DFT results

r²SCAN+rVV10 run on YInSe2 (R-3m, no. 166) finished: net magnetic moment = 0.00 μB/atom
DFT (r2SCAN) run on B2 TaRu (remark: the magnetic order is undecided) finished: net magnetic moment = 0.28 μB/atom
DFT (r2SCAN) run on LiBi(CO3)2 (R-3) finished: net magnetic moment = 0.00 μB/atom
DFT (r2SCAN) run on ScRu2Si2 (P4/nmm) finished: net magnetic moment = 0.00 μB/atom
DFT (r2SCAN) run on Li3In2Sn (P-3m1, no. 164) finished: net magnetic moment = 0.00 μB/atom
DFT (r2SCAN) run on Mg2CoCuAl4 (Amm2) finished: net magnetic moment = 0.00 μB/atom
DFT (r2SCAN) run on NiGaGe (F-43m, no. 216) finished: net magnetic moment = 0.00 μB/atom
DFT (r2SCAN) run on CdAl2Se4 (cadmium aluminum selenide) (Fd-3m, no. 227) finished: net magnetic moment = 0.00 μB/atom